Calculated properties

With r²SCAN, with a core hole, we obtain for Cs2HgAsBr6 (space group Fm-3m) (element: Hg) an average Hg 4f7/2 core-electron binding energy (CEBE) in the core-hole approach of 98.95 eV and a maximum Hg 4f7/2 BE difference between sites of 0.00 eV.